Simulation summary

rev-vdW-DF2 predicts that the band of the bend of OH bonded to Si (mixed with the Si-O stretch of OH bonded to Si; 3 modes per cell) at the reacting site before the step O-H* + HfCl4 → O-HfCl3* + HCl on Si(100)-(2×1) with 0.5 ML OH and 0.5 ML H (one of each on every dimer, OH all on one side of the row) (1.2 nm² per periodic cell) has a harmonic vibrational frequency (intensity-weighted average) of 892 cm^-1. HSE06 on r²SCAN geometries predicts that an O atom (bonded to 1 Ga and 2 Zn; 3.47 Å from the defect) at an O vacancy with one H 4.0 Å away (charge -1; as H on metal; the missing O was bonded to 2 Ga and 2 Zn; the metals nearest to the vacant site are Ga at 1.3 Å, Zn at 1.8 Å, Zn at 2.0 Å, Zn at 3.1 Å and Ga at 3.6 Å) in amorphous In-Ga-Zn oxide (In:Ga:Zn = 1:3:6) (remark: such values missed their lab check; a learned potential made the glass; metals trap two of the electrons, and in HSE06 such forms are almost never as stable as charge +1; includes a lasting rearrangement of the glass; the sign means little, as η is near 1) has a nuclear quadrupole coupling constant C_Q of ¹⁷O of 4.03 MHz. HSE06 on r²SCAN geometries predicts that an O atom (bonded to 3 In and 1 Zn; to 2 In and 1 Zn without the defect; 2.63 Å from the defect) at interstitial H (charge -1; as H on metal; nearest metals Zn at 1.7 Å, Zn at 1.8 Å, Ga at 3.1 Å, Zn at 3.1 Å and Ga at 3.2 Å) in amorphous indium gallium zinc oxide with an atomic ratio of In:Ga:Zn = 3:2:1 (remark: such values missed their lab check; a learned potential made the glass; usually not the lowest form at this charge) has a nuclear quadrupole coupling constant C_Q of ¹⁷O of 2.09 MHz. CCSD(T)//ωB97X-D3(BJ) gives the gas-phase dissociation Y(OMe)3 → Y(OMe)2 + OCH3 (remark: not checked against measurements) a bond strength (BDE, 0 K) of 4.80 eV. RPBE on r²SCAN geometries predicts that vanadium diffusion via vacancies in Ti5Si3 (titanium silicide) (#193) (Ti sublattice, paired with V_Ti, rich limits at the elemental references or the onset of spontaneous vacancy formation, other compounds not considered) (remark: the same calculation in r2SCAN missed its lab check; diffusion in real samples may be far faster) has an E_a for diffusion, equilibrium c_v, Ti-rich of 5.53 eV and an E_a for diffusion, equilibrium c_v, Si-rich of 4.33 eV. optB88-vdW on rev-vdW-DF2 geometries gives an ordered monolayer of the sulfonic acid C18H38O3S (R-SO3H → RSO3* + ½ H2, R = octadecyl) on bare (110)-oriented RuAl surface (2-molecule cell, 3.19 molecules/nm²) (remark: this kind of calculation missed its lab check; r2SCAN+rVV10's magnetism here may be an artefact; such changes were mostly too negative; noisy by about 0.05 eV) an overlayer-induced change in work function ΔW of -0.93 eV. DFT-r2SCAN gives an ordered alloy with Sb on 1 of 16 Mo sites in Mo (Im-3m) (neutral Mo15Sb cell of symmetry Pm-3m) (remark: good to about 1 Å³) a solute-induced change in volume ΔV per atom of antimony, referenced to the pure matrix of 3.8 Å^3. RPBE ΔSCF on r²SCAN+rVV10 geometries predicts that a Cl atom (bonded to W, and to Al of the surface; Cl-W 2.47 Å, Cl-surface Al 2.34 Å; one of 2 alike) of intact adsorbed WCl6 on NiAl(110) (clean surface) (coverage 1.08 × 10¹⁴ cm⁻²) (remark: not checked against measurements; partly dissociated, with a bond stretched by over 18%; may be in another magnetic state; at best metastable, as a reacted form is lower) has a Cl 2p3/2 BE shift (after adding the work function of the surface without adsorbates, reference: Cl attached to W in WCl6 vapor) of -2.20 eV. binary-encounter-Bethe (BEB) theory on G0W0 levels//ωB97X-D3(BJ) predicts that gaseous V(NtBu)H3 (name: (tert-butylimido)trihydridovanadium) (remark: not checked against measurements) has a 12 eV total electron ionisation (EI) cross-section of 0.579 Å², a 15 eV total electron ionisation (EI) cross-section of 2.62 Å², a 20 eV total electron ionisation (EI) cross-section of 6.93 Å², a 30 eV total electron ionisation (EI) cross-section of 12.9 Å², a 50 eV total electron ionisation (EI) cross-section of 17.7 Å² and a 70 eV total electron ionisation (EI) cross-section of 18.8 Å². r²SCAN+rVV10 gives the band of the bend of OH bonded to Ga (the higher in wavenumber of 2 such; one mode per cell) at the reacting site after the step O-H* + O-AlMe2* → (O)2AlMe* + CH4 (earlier: AlMe3 monomer binds at O-H and loses Me as CH4) on amorphous InGaZnO4 with 6.9 OH per nm² (1.2 nm² cell) (remark: not checked against measurements; one small patch, and a learned potential made the glass; noisy force constants; the product may have lower forms) an infrared band strength per cell for out-of-plane polarisation of 26 km/mol. RPBE//r²SCAN+rVV10 gives the reaction In(CH3)3(g) → In(CH3)2* + CH3* (dissociative adsorption; In(CH3)2 goes to the Sb atom and CH3 to the Ga atom) at two bonded surface atoms (bare Ga and bare Sb) on clean GaSb(110) (1.58 nm² cell) (remark: not checked against measurements) an adsorption energy prior to reaction, negative for binding of 0.30 eV and a reaction energy from separated reactants to product of -0.36 eV. PBEsol on r²SCAN+rVV10 geometries gives substitutional aluminum at the Hf site in the 180° polarization domain wall lying on (010) in Pca2_1 HfO2 (in-register polar layers, tetragonal pattern unchanged, biaxial strain -2% normal to the polar axis, defect charge -1, non-polar parent-cell position (0, 0, 0), 1 defect/52 Å² of wall, oxygen not leaving its cation tetrahedron as the wall moves) (remark: not checked against measurements) a domain-wall motion barrier without the defect, for the same wall area of 0.131 eV. ωB97X-D3(BJ) predicts that the reactant complex of the gas-phase protolysis Ta(CH3)3Cl2 + HCOOH → Ta(HCOO)(CH3)3Cl + HCl (singlet) has a ΔS with respect to the free reactants at 298 K and 1 bar of -165.2 J/(mol K) and a net Hirshfeld charge on the first reactant moiety of -0.13 e. optB86b-vdW on r²SCAN geometries predicts that Sb replacing Al in intermetallic RhAl (#221) (remark: not checked against measurements) has a dissolution energy of Sb with elemental bulk Sb and Al as reference states of 3.26 eV. rev-vdW-DF2 predicts that gaseous In(py)Br3 (from the crystal with space group Pbca, 8 formula units per primitive cell) has a lowest harmonic wavenumber of 13 cm^-1. DFT-r2SCAN predicts that an O atom (bonded to 4 In; 3.73 Å from the defect) at an O vacancy holding one H (charge -1; as H on metal; the missing O was bonded to 3 In; nearest metals In at 1.7 Å, In at 1.9 Å, In at 2.2 Å, In at 3.3 Å and In at 3.7 Å) in amorphous In2O3 (remark: such values missed their lab check; a learned potential made the glass; the structure isn't a minimum in HSE06; it may ionize in a larger cell; metals trap two of the electrons, and in HSE06 such forms are almost never as stable as charge +1) has a nuclear quadrupole coupling constant C_Q of ¹⁷O of -1.33 MHz and a quadrupolar asymmetry parameter η_Q of 0.68.